Relaxed structures from a DFT study of RuO4 adsorbed on Ru(10-15) precovered with 14.8 H per nm²

They can include metastable forms and reference structures, such as a clean host or a free molecule. Learned potentials proposed many of the starting structures, and made any amorphous part.

A slab (H20O4Ru81), relaxed in rev-vdW-DF2 with the first 40 atoms held:
105
Lattice="12.5651 0 0 -1.1695 10.7792 0 0 0 22.5" pbc="T T F"
Ru 6.883 0.747 6
Ru 6.591 3.442 6
Ru 6.299 6.136 6
Ru 6.006 8.831 6
Ru 0.308 0.034 6.134
Ru 0.016 2.728 6.134
Ru -0.276 5.423 6.134
Ru -0.569 8.118 6.134
Ru 4.544 1.856 6.804
Ru 4.252 4.551 6.804
Ru 3.96 7.246 6.804
Ru 3.667 9.941 6.804
Ru 10.535 1.143 6.937
Ru 10.242 3.838 6.937
Ru 9.95 6.533 6.937
Ru 9.657 9.227 6.937
Ru 2.498 0.271 7.607
Ru 2.205 2.966 7.607
Ru 1.913 5.661 7.607
Ru 1.621 8.355 7.607
Ru 8.196 2.252 7.741
Ru 7.903 4.947 7.741
Ru 7.611 7.642 7.741
Ru 7.318 10.337 7.741
Ru 0.159 1.381 8.411
Ru -0.134 4.075 8.411
Ru -0.426 6.77 8.411
Ru -0.718 9.465 8.411
Ru 6.149 0.667 8.544
Ru 5.857 3.362 8.544
Ru 5.564 6.057 8.544
Ru 5.272 8.752 8.544
Ru 10.385 2.49 9.214
Ru 10.092 5.185 9.214
Ru 9.8 7.88 9.214
Ru 9.508 10.574 9.214
Ru 3.81 1.777 9.348
Ru 3.518 4.471 9.348
Ru 3.225 7.166 9.348
Ru 2.933 9.861 9.348
Ru 8.337 0.902 10.002
Ru 8.044 3.599 10.008
Ru 7.748 6.294 10.02
Ru 7.456 8.989 10.017
Ru 1.777 0.162 10.073
Ru 1.479 2.92 10.073
Ru 1.188 5.583 10.125
Ru 0.897 8.275 10.123
Ru 6.006 2.012 10.798
Ru 5.686 4.704 10.791
Ru 5.398 7.403 10.764
Ru 5.105 10.104 10.798
Ru 11.896 1.288 10.936
Ru 11.68 4 10.972
Ru 11.389 6.691 10.966
Ru 11.096 9.376 10.971
Ru 3.915 0.451 11.64
Ru 3.629 3.093 11.637
Ru 3.343 5.778 11.602
Ru 3.045 8.551 11.605
Ru 9.618 2.374 11.73
Ru 9.351 5.105 11.744
Ru 8.751 10.518 11.719
Ru 9.054 7.802 11.75
Ru 1.535 1.533 12.119
Ru 1.308 4.186 12.369
Ru 1.044 6.933 12.37
Ru 0.715 9.66 12.369
Ru 7.573 0.796 12.504
Ru 7.225 3.537 12.537
Ru 6.883 6.199 12.56
Ru 6.6 8.906 12.562
H 8.994 3.661 12.884
H 8.646 6.396 12.887
H 8.373 9.117 12.877
H 2.817 7.125 13.089
Ru 11.668 5.375 13.208
Ru 11.38 8.031 13.209
Ru 12.05 2.651 13.26
Ru 4.905 4.611 13.327
Ru 4.623 7.321 13.316
Ru 4.325 10.017 13.329
Ru 11.174 10.77 13.262
Ru 5.358 1.938 13.356
H 10.337 2.349 13.369
H 9.443 10.686 13.366
H 9.976 5.173 13.453
H 9.678 7.869 13.453
H 0.823 5.562 13.691
H 0.531 8.214 13.699
H 7.178 2.135 13.801
H 6.893 4.834 13.806
H 6.409 7.512 13.841
H 6.343 10.234 13.79
O 1.737 0.103 14.078
Ru 3.003 1.679 14.097
O 1.428 2.952 14.073
H 11.489 3.983 14.338
H 11.129 6.661 14.349
H 10.909 9.351 14.341
H 11.858 1.286 14.413
H 4.377 5.971 14.43
H 4.093 8.581 14.435
O 4.622 0.517 14.592
O 4.327 3.169 14.591

A slab (H20O4Ru81), relaxed in rev-vdW-DF2 with the first 40 atoms held:
105
Lattice="12.5651 0 0 -1.1695 10.7792 0 0 0 22.5" pbc="T T F"
Ru 6.883 0.747 6
Ru 6.591 3.442 6
Ru 6.299 6.136 6
Ru 6.006 8.831 6
Ru 0.308 0.034 6.134
Ru 0.016 2.728 6.134
Ru -0.276 5.423 6.134
Ru -0.569 8.118 6.134
Ru 4.544 1.856 6.804
Ru 4.252 4.551 6.804
Ru 3.96 7.246 6.804
Ru 3.667 9.941 6.804
Ru 10.535 1.143 6.937
Ru 10.242 3.838 6.937
Ru 9.95 6.533 6.937
Ru 9.657 9.227 6.937
Ru 2.498 0.271 7.607
Ru 2.205 2.966 7.607
Ru 1.913 5.661 7.607
Ru 1.621 8.355 7.607
Ru 8.196 2.252 7.741
Ru 7.903 4.947 7.741
Ru 7.611 7.642 7.741
Ru 7.318 10.337 7.741
Ru 0.159 1.381 8.411
Ru -0.134 4.075 8.411
Ru -0.426 6.77 8.411
Ru -0.718 9.465 8.411
Ru 6.149 0.667 8.544
Ru 5.857 3.362 8.544
Ru 5.564 6.057 8.544
Ru 5.272 8.752 8.544
Ru 10.385 2.49 9.214
Ru 10.092 5.185 9.214
Ru 9.8 7.88 9.214
Ru 9.508 10.574 9.214
Ru 3.81 1.777 9.348
Ru 3.518 4.471 9.348
Ru 3.225 7.166 9.348
Ru 2.933 9.861 9.348
Ru 8.337 0.902 10.002
Ru 8.044 3.598 10.003
Ru 7.751 6.294 10.008
Ru 7.455 8.992 10.017
Ru 1.771 0.164 10.08
Ru 1.476 2.917 10.095
Ru 1.187 5.582 10.128
Ru 0.889 8.271 10.129
Ru 6.005 2.013 10.8
Ru 5.689 4.711 10.795
Ru 5.403 7.402 10.77
Ru 5.108 10.104 10.802
Ru 11.907 1.284 10.938
Ru 11.686 3.991 10.966
Ru 11.383 6.692 10.963
Ru 11.089 9.38 10.96
Ru 3.93 0.442 11.575
Ru 3.345 5.787 11.614
Ru 3.053 8.518 11.586
Ru 9.618 2.372 11.728
Ru 3.628 3.091 11.665
Ru 9.32 5.131 11.721
Ru 9.033 7.769 11.724
Ru 8.745 10.518 11.722
Ru 1.549 1.492 12.165
Ru 1.292 4.202 12.385
Ru 1.012 6.915 12.379
Ru 0.701 9.659 12.4
Ru 7.581 0.807 12.502
Ru 7.236 3.549 12.533
Ru 6.958 6.204 12.521
Ru 6.603 8.902 12.562
H 9.012 3.681 12.863
H 8.384 9.095 12.859
H 2.563 9.686 13.008
H 2.85 7.056 13.079
Ru 11.613 5.386 13.199
Ru 11.332 8.017 13.203
Ru 5.334 1.937 13.346
Ru 12.046 2.662 13.268
Ru 4.932 4.65 13.32
Ru 4.658 7.311 13.319
Ru 11.129 10.777 13.251
H 10.334 2.355 13.368
H 9.884 5.307 13.425
H 9.623 7.713 13.428
Ru 4.326 10.05 13.372
H 9.403 10.677 13.384
H 0.762 5.571 13.703
H 0.493 8.245 13.686
H 7.175 2.143 13.779
H 6.987 4.844 13.789
H 6.443 7.511 13.828
H 6.205 10.255 13.811
O 1.699 0.246 14.007
O 1.382 3.066 14.149
Ru 2.977 1.87 14.168
H 11.423 3.983 14.319
H 10.851 9.362 14.319
H 11.817 1.291 14.41
H 11.153 6.662 14.379
H 4.449 6.001 14.467
H 4.172 8.59 14.451
O 4.586 0.626 14.625
O 4.387 3.242 14.603

A slab (H20O4Ru81), relaxed in rev-vdW-DF2 with the first 40 atoms held:
105
Lattice="12.5651 0 0 -1.1695 10.7792 0 0 0 22.5" pbc="T T F"
Ru 6.883 0.747 6
Ru 6.591 3.442 6
Ru 6.299 6.136 6
Ru 6.006 8.831 6
Ru 0.308 0.034 6.134
Ru 0.016 2.728 6.134
Ru -0.276 5.423 6.134
Ru -0.569 8.118 6.134
Ru 4.544 1.856 6.804
Ru 4.252 4.551 6.804
Ru 3.96 7.246 6.804
Ru 3.667 9.941 6.804
Ru 10.535 1.143 6.937
Ru 10.242 3.838 6.937
Ru 9.95 6.533 6.937
Ru 9.657 9.227 6.937
Ru 2.498 0.271 7.607
Ru 2.205 2.966 7.607
Ru 1.913 5.661 7.607
Ru 1.621 8.355 7.607
Ru 8.196 2.252 7.741
Ru 7.903 4.947 7.741
Ru 7.611 7.642 7.741
Ru 7.318 10.337 7.741
Ru 0.159 1.381 8.411
Ru -0.134 4.075 8.411
Ru -0.426 6.77 8.411
Ru -0.718 9.465 8.411
Ru 6.149 0.667 8.544
Ru 5.857 3.362 8.544
Ru 5.564 6.057 8.544
Ru 5.272 8.752 8.544
Ru 10.385 2.49 9.214
Ru 10.092 5.185 9.214
Ru 9.8 7.88 9.214
Ru 9.508 10.574 9.214
Ru 3.81 1.777 9.348
Ru 3.518 4.471 9.348
Ru 3.225 7.166 9.348
Ru 2.933 9.861 9.348
Ru 8.338 0.901 9.999
Ru 8.048 3.598 9.998
Ru 7.752 6.293 10.01
Ru 7.455 8.994 10.014
Ru 1.768 0.166 10.095
Ru 1.473 2.915 10.092
Ru 1.179 5.584 10.131
Ru 0.886 8.27 10.131
Ru 6.01 2.017 10.81
Ru 5.699 4.704 10.807
Ru 5.403 7.4 10.772
Ru 5.107 10.107 10.802
Ru 11.905 1.287 10.932
Ru 11.67 3.991 10.954
Ru 11.379 6.697 10.958
Ru 11.091 9.382 10.959
Ru 3.914 0.472 11.634
Ru 3.638 3.08 11.63
Ru 3.346 5.816 11.6
Ru 3.053 8.507 11.594
Ru 9.589 2.398 11.706
Ru 9.303 5.099 11.704
Ru 9.03 7.77 11.72
Ru 8.751 10.519 11.72
Ru 1.533 1.539 12.169
Ru 1.266 4.197 12.408
Ru 0.984 6.921 12.388
Ru 0.69 9.648 12.412
Ru 7.597 0.813 12.498
Ru 7.306 3.543 12.498
Ru 6.973 6.2 12.519
Ru 6.623 8.904 12.552
H 8.395 9.107 12.864
H 3.126 4.572 12.981
H 2.574 9.662 12.994
H 2.86 7.116 13.053
Ru 11.568 5.364 13.192
Ru 11.307 8.007 13.203
Ru 11.99 2.656 13.251
Ru 4.689 7.316 13.321
Ru 11.136 10.772 13.258
Ru 5.365 1.946 13.364
H 10.255 2.504 13.372
Ru 4.949 4.622 13.359
H 9.834 5.131 13.426
H 9.601 7.692 13.429
Ru 4.354 10.021 13.358
H 9.408 10.704 13.377
H 0.733 5.551 13.69
H 0.467 8.215 13.702
H 7.22 2.151 13.769
H 6.826 4.805 13.798
H 6.461 7.513 13.829
H 6.219 10.246 13.809
O 1.704 0.125 14.083
O 1.388 2.916 14.064
Ru 3.012 1.684 14.175
H 11.46 3.974 14.344
H 10.826 9.352 14.317
H 11.778 1.277 14.398
H 11.092 6.651 14.362
H 4.513 5.984 14.478
H 4.212 8.58 14.464
O 4.659 0.563 14.628
O 4.382 3.143 14.626

A slab (H20O4Ru81), relaxed in rev-vdW-DF2 with the first 40 atoms held:
105
Lattice="12.5651 0 0 -1.1695 10.7792 0 0 0 22.5" pbc="T T F"
Ru 6.883 0.747 6
Ru 6.591 3.442 6
Ru 6.299 6.136 6
Ru 6.006 8.831 6
Ru 0.308 0.034 6.134
Ru 0.016 2.728 6.134
Ru -0.276 5.423 6.134
Ru -0.569 8.118 6.134
Ru 4.544 1.856 6.804
Ru 4.252 4.551 6.804
Ru 3.96 7.246 6.804
Ru 3.667 9.941 6.804
Ru 10.535 1.143 6.937
Ru 10.242 3.838 6.937
Ru 9.95 6.533 6.937
Ru 9.657 9.227 6.937
Ru 2.498 0.271 7.607
Ru 2.205 2.966 7.607
Ru 1.913 5.661 7.607
Ru 1.621 8.355 7.607
Ru 8.196 2.252 7.741
Ru 7.903 4.947 7.741
Ru 7.611 7.642 7.741
Ru 7.318 10.337 7.741
Ru 0.159 1.381 8.411
Ru -0.134 4.075 8.411
Ru -0.426 6.77 8.411
Ru -0.718 9.465 8.411
Ru 6.149 0.667 8.544
Ru 5.857 3.362 8.544
Ru 5.564 6.057 8.544
Ru 5.272 8.752 8.544
Ru 10.385 2.49 9.214
Ru 10.092 5.185 9.214
Ru 9.8 7.88 9.214
Ru 9.508 10.574 9.214
Ru 3.81 1.777 9.348
Ru 3.518 4.471 9.348
Ru 3.225 7.166 9.348
Ru 2.933 9.861 9.348
Ru 8.337 0.901 10.001
Ru 8.047 3.599 10.001
Ru 7.746 6.294 10.021
Ru 7.457 8.991 10.014
Ru 1.773 0.168 10.096
Ru 1.475 2.914 10.081
Ru 1.178 5.585 10.129
Ru 0.892 8.273 10.126
Ru 6.01 2.015 10.806
Ru 5.694 4.7 10.8
Ru 5.399 7.402 10.767
Ru 5.104 10.103 10.799
Ru 11.909 1.291 10.934
Ru 11.666 4 10.96
Ru 11.386 6.696 10.963
Ru 11.097 9.379 10.972
Ru 3.644 3.103 11.575
Ru 3.344 5.807 11.584
Ru 3.042 8.543 11.611
Ru 3.911 0.461 11.665
Ru 9.586 2.4 11.71
Ru 9.329 5.072 11.724
Ru 9.047 7.801 11.746
Ru 8.753 10.518 11.717
Ru 1.536 1.579 12.171
Ru 1.286 4.182 12.394
Ru 1.02 6.938 12.382
Ru 0.708 9.65 12.384
Ru 7.582 0.806 12.501
Ru 7.29 3.53 12.502
Ru 6.888 6.191 12.561
Ru 6.611 8.912 12.557
H 8.661 6.364 12.872
H 8.378 9.124 12.88
H 3.118 4.549 13.002
H 2.819 7.178 13.084
Ru 11.989 2.646 13.245
Ru 11.621 5.354 13.2
Ru 11.355 8.021 13.21
Ru 4.642 7.326 13.317
Ru 4.339 9.99 13.323
Ru 11.169 10.761 13.267
Ru 5.347 1.945 13.35
H 10.253 2.491 13.378
Ru 4.915 4.582 13.369
H 9.922 4.998 13.424
H 9.436 10.702 13.363
H 9.655 7.864 13.453
H 0.785 5.55 13.684
H 0.504 8.176 13.72
H 7.202 2.142 13.771
H 6.792 4.785 13.812
H 6.419 7.51 13.841
H 6.362 10.236 13.787
O 1.413 2.807 13.998
O 0.554 10.776 14.144
Ru 3.025 1.506 14.167
H 11.057 6.647 14.327
H 10.867 9.341 14.336
H 11.804 1.27 14.397
H 11.513 3.969 14.358
H 4.441 5.965 14.449
H 4.129 8.566 14.454
O 4.697 0.476 14.61
O 4.33 3.065 14.626

A slab (H20O4Ru81), relaxed in rev-vdW-DF2 with the first 40 atoms held:
105
Lattice="12.5651 0 0 -1.1695 10.7792 0 0 0 22.5" pbc="T T F"
Ru 6.883 0.747 6
Ru 6.591 3.442 6
Ru 6.299 6.136 6
Ru 6.006 8.831 6
Ru 0.308 0.034 6.134
Ru 0.016 2.728 6.134
Ru -0.276 5.423 6.134
Ru -0.569 8.118 6.134
Ru 4.544 1.856 6.804
Ru 4.252 4.551 6.804
Ru 3.96 7.246 6.804
Ru 3.667 9.941 6.804
Ru 10.535 1.143 6.937
Ru 10.242 3.838 6.937
Ru 9.95 6.533 6.937
Ru 9.657 9.227 6.937
Ru 2.498 0.271 7.607
Ru 2.205 2.966 7.607
Ru 1.913 5.661 7.607
Ru 1.621 8.355 7.607
Ru 8.196 2.252 7.741
Ru 7.903 4.947 7.741
Ru 7.611 7.642 7.741
Ru 7.318 10.337 7.741
Ru 0.159 1.381 8.411
Ru -0.134 4.075 8.411
Ru -0.426 6.77 8.411
Ru -0.718 9.465 8.411
Ru 6.149 0.667 8.544
Ru 5.857 3.362 8.544
Ru 5.564 6.057 8.544
Ru 5.272 8.752 8.544
Ru 10.385 2.49 9.214
Ru 10.092 5.185 9.214
Ru 9.8 7.88 9.214
Ru 9.508 10.574 9.214
Ru 3.81 1.777 9.348
Ru 3.518 4.471 9.348
Ru 3.225 7.166 9.348
Ru 2.933 9.861 9.348
Ru 8.342 0.902 9.999
Ru 8.045 3.598 9.998
Ru 7.749 6.292 10.013
Ru 7.458 8.995 10.01
Ru 1.771 0.168 10.094
Ru 1.473 2.911 10.094
Ru 1.177 5.586 10.132
Ru 0.886 8.27 10.13
Ru 6.011 2.015 10.81
Ru 5.694 4.7 10.801
Ru 5.403 7.407 10.772
Ru 5.112 10.104 10.808
Ru 11.905 1.289 10.931
Ru 11.67 3.998 10.959
Ru 11.386 6.691 10.956
Ru 11.085 9.377 10.959
Ru 3.92 0.472 11.633
Ru 3.635 3.074 11.629
Ru 3.346 5.82 11.593
Ru 3.054 8.511 11.6
Ru 9.591 2.404 11.707
Ru 9.328 5.071 11.721
Ru 9.024 7.831 11.719
Ru 8.733 10.488 11.701
Ru 1.531 1.534 12.174
Ru 1.274 4.192 12.407
Ru 0.994 6.926 12.393
Ru 0.683 9.651 12.406
Ru 7.607 0.805 12.499
Ru 7.298 3.534 12.496
Ru 6.677 8.912 12.519
Ru 6.916 6.198 12.551
H 8.692 6.393 12.851
H 3.123 4.574 12.981
H 2.58 9.675 12.986
H 2.858 7.133 13.061
Ru 11.596 5.357 13.2
Ru 11.307 8.034 13.201
Ru 11.994 2.654 13.25
Ru 4.688 7.333 13.32
Ru 11.121 10.757 13.255
Ru 5.368 1.942 13.364
H 10.262 2.476 13.374
Ru 4.942 4.617 13.358
H 9.901 4.979 13.425
H 9.565 8.039 13.421
Ru 4.366 10.019 13.358
H 9.392 10.565 13.372
H 0.754 5.573 13.703
H 0.465 8.187 13.71
H 7.218 2.144 13.771
H 6.807 4.801 13.812
H 6.462 7.515 13.83
H 6.249 10.246 13.794
O 1.698 0.127 14.075
O 1.395 2.911 14.061
Ru 3.018 1.675 14.176
H 10.989 6.646 14.302
H 11.762 1.275 14.384
H 11.493 3.977 14.361
H 10.908 9.356 14.363
H 4.489 5.994 14.462
H 4.231 8.595 14.477
O 4.668 0.561 14.63
O 4.378 3.138 14.625

A slab (H20Ru80), relaxed in rev-vdW-DF2 with the first 40 atoms held:
100
Lattice="12.5651 0 0 -1.1695 10.7792 0 0 0 22.5" pbc="T T F"
Ru 6.883 0.747 6
Ru 6.591 3.442 6
Ru 6.299 6.136 6
Ru 6.006 8.831 6
Ru 0.308 0.034 6.134
Ru 0.016 2.728 6.134
Ru -0.276 5.423 6.134
Ru -0.569 8.118 6.134
Ru 4.544 1.856 6.804
Ru 4.252 4.551 6.804
Ru 3.96 7.246 6.804
Ru 3.667 9.941 6.804
Ru 10.535 1.143 6.937
Ru 10.242 3.838 6.937
Ru 9.95 6.533 6.937
Ru 9.657 9.227 6.937
Ru 2.498 0.271 7.607
Ru 2.205 2.966 7.607
Ru 1.913 5.661 7.607
Ru 1.621 8.355 7.607
Ru 8.196 2.252 7.741
Ru 7.903 4.947 7.741
Ru 7.611 7.642 7.741
Ru 7.318 10.337 7.741
Ru 0.159 1.381 8.411
Ru -0.134 4.075 8.411
Ru -0.426 6.77 8.411
Ru -0.718 9.465 8.411
Ru 6.149 0.667 8.544
Ru 5.857 3.362 8.544
Ru 5.564 6.057 8.544
Ru 5.272 8.752 8.544
Ru 10.385 2.49 9.214
Ru 10.092 5.185 9.214
Ru 9.8 7.88 9.214
Ru 9.508 10.574 9.214
Ru 3.81 1.777 9.348
Ru 3.518 4.471 9.348
Ru 3.225 7.166 9.348
Ru 2.933 9.861 9.348
Ru 8.337 0.902 10.007
Ru 8.044 3.597 10.007
Ru 7.745 6.294 10.008
Ru 7.455 8.99 10.017
Ru 1.757 0.193 10.121
Ru 1.47 2.885 10.119
Ru 1.174 5.577 10.126
Ru 0.88 8.278 10.125
Ru 6.002 2.01 10.782
Ru 5.7 4.71 10.778
Ru 5.4 7.399 10.774
Ru 5.11 10.101 10.789
Ru 11.958 1.298 10.946
Ru 11.674 4.002 10.947
Ru 11.091 9.373 10.95
Ru 11.375 6.685 10.961
Ru 3.894 0.427 11.625
Ru 3.609 3.129 11.623
Ru 3.333 5.802 11.594
Ru 3.046 8.505 11.57
Ru 9.621 2.374 11.738
Ru 9.317 5.128 11.726
Ru 9.023 7.766 11.732
Ru 8.734 10.522 11.745
Ru 1.573 1.544 12.332
Ru 1.311 4.194 12.344
Ru 1.028 6.921 12.372
Ru 0.713 9.656 12.36
Ru 7.525 0.824 12.514
Ru 6.947 6.197 12.514
Ru 6.614 8.892 12.55
Ru 7.175 3.507 12.555
H 8.966 3.688 12.853
H 8.388 9.1 12.874
H 2.832 7.115 13.116
Ru 5.235 1.941 13.206
Ru 11.967 2.64 13.153
Ru 11.655 5.345 13.2
Ru 11.354 8.051 13.197
H 2.497 10.227 13.22
Ru 11.084 10.771 13.155
Ru 4.933 4.613 13.256
Ru 4.631 7.308 13.32
Ru 4.348 10.034 13.283
H 10.213 2.283 13.406
H 9.903 5.297 13.409
H 9.636 7.713 13.414
H 9.297 10.746 13.412
H 0.804 5.491 13.695
H 0.495 8.28 13.695
H 7.063 2.113 13.82
H 6.788 4.831 13.81
H 6.42 7.507 13.818
H 6.131 10.19 13.815
H 11.46 3.95 14.303
H 11.232 6.668 14.348
H 10.861 9.377 14.296
H 12.138 1.32 14.376
H 4.45 5.937 14.433
H 4.158 8.622 14.425
